When orthorhombic Si2Sn (Imma) (under an applied pressure of 1 GPa) is calculated with mBEEF, the electronic DOS in a window of about ±0.2 eV centered on the Fermi energy is 0.065 states/eV per atom. We ran DFT (r2SCAN) on tetragonal BiPb2Sr (P4/mmm) (-0.8% equibiaxial strain in (110)) and found that its electronic DOS in a window of about ±0.2 eV centered on the Fermi energy is 0.569 states/eV per atom, its average Fermi velocity is 6.297 10⁵ m/s, its elastic strain energy is 0.996 meV atom⁻¹ and its mean in-plane stress σ∥ (positive = tensile) is -0.592 GPa. When BaCaLi2Zn2 (P-3m1) is calculated with MS-B86bl, the electronic DOS in a window of about ±0.2 eV centered on the Fermi energy is 0.823 states/eV per atom. When PbSi3Ge4 (R3m) is calculated with rSCAN, the electronic DOS in a window of about ±0.2 eV centered on the Fermi energy is 0.117 states/eV per atom.